ordered In0.75Ga0.25Se0.625S0.375 (space group P3m1), uniaxially strained by +3% along [1-100] by GLLB-SC → effective mass of electrons 0.12 m₀